## clean (110) surface of tungsten, C atom (in C8H13Pt; bonded to 3 H and Pt, and to W of the surface) of reacted Pt(MeCp)Me3 (split into C8H13Pt (on W) and CH3 (on W)), coverage 0.88 per nm²
r²SCAN on r²SCAN+rVV10 geometries results
remark: other products may be lower
Bader charge of C (ground state): -0.31 e
Bader charge of C (with the core hole, counting its charge): -1.10 e
adsorbate's gain of Bader electrons with the core hole (which overstates the charge transfer): 0.71

## baddeleyite-type HfO2, W in an interstitial position (W(i))
r²SCAN with HSE06 band edges results
remark: a lower state may be missing; a further charge may be stable
highest stable charge: 6 e
lowest stable charge: 0.00 e

## zinc-blende GaP in F-43m, no. 216, phosphorus–gallium divacancy (VP–VGa), charge +2, spin 1, about Cs symmetry, nucleus: P with 4 Ga at 2.36 to 2.37 Å, 3.89 Å from the atom with the most spin, mean of 2 alike
r²SCAN on HSE06 geometries results
remark: the isotropic part lacks core polarization
isotropic ³¹P hyperfine coupling a: 21.5 MHz
axial ³¹P hyperfine coupling b (A∥ = a + 2b): 7.91 MHz

## otherwise H-passivated Si(110) surface, reaction GeH4(g) → GeH3* + H* (dissociative adsorption; GeH3 goes to the Si atom and H to the Ge atom) at two bonded surface atoms (bare Si and bare Ge), 1.25 nm² cell
RPBE//r²SCAN+rVV10 results
remark: r2SCAN+rVV10 missed its lab check on barriers; a lower path may exist; one fragment hasn't reached its own site; other bonds change too
reverse barrier: 0.90 eV

## zinc-blende GaAs in F-43m, vacancy of As, net spin 1 μB at charge 0 and 0 μB at charge -1
DD-r²SCAN results
remark: one charge is never the lowest (negative U)
transition level above valence band (0/-1): 0.72 eV
transition level below conduction band (0/-1): 0.63 eV

## substitutional W on the Ir site at the Σ3 (112)[1-10] symmetric tilt grain boundary of CsCl-type IrAl, substituting on the most compressed Ir site, one solute atom per 0.88 nm²
r2SCAN results
remark: not checked against measurements
segregation energy from a substitutional site in bulk IrAl (negative if bound): 0.28 eV

## bixbyite In2O3 in Ia-3, no. 206, substitutional Br on the O site (BrO)
r2SCAN results
Bader charge of the Br atom (defect charge +1): -0.52 e

## CuAu-I ordered InGaAs2 in P-4m2, As on In's site, net spin 0 μB at charge +2 and 1 μB at charge +1
DD-r²SCAN results
transition level above valence band (+2/+1): 0.33 eV
transition level below conduction band (+2/+1): 0.32 eV

## Al(CH3CH(CH2)CH3)3 adsorbed on Al-terminated θ-CuAl2(001) precovered with 2.7 CH3CH(CH2)CH3 per nm², 1.83 nm² cell
r²SCAN+rVV10//rev-vdW-DF2 results
remark: the same calculation in rev-vdW-DF2 missed its lab check on clean surfaces; the layer rearranges into a higher form than its reference, and a lower one may exist; it may split as it lands; an adsorbed state may be short-lived; the search may have missed a lower arrangement of the layer
change in adsorption energy from the clean surface (positive if weaker): -0.11 eV

## (111) face of bare gold, ordered monolayer of the thiol C6HF5S (R-SH → RS* + ½ H2, R = pentafluorophenyl), 3.43 molecules per nm², 2 per cell
rev-vdW-DF2 results
remark: not checked against measurements; without the herringbone reconstruction
work function of the uncoated surface: 5.47 eV

## diamond cubic Si in Fd-3m, Ge on Si's site next to interstitial C, charge +1, spin 1/2, about Cs symmetry, nucleus: Ge with 4 Si at 2.41 to 2.50 Å, part of the defect, 3.81 Å from the atom with the most spin
PBEsol on HSE06 geometries results
remark: sensitive to the k-mesh
net spin on the atom (in its Voronoi cell): 0.002 electrons

## Co-for-Hf substitution in a freestanding 1T-phase HfS2 monolayer
HSE06 results
most stable charge with Fermi level in mid gap: -1 e
highest stable charge: 1 e
lowest stable charge: -2 e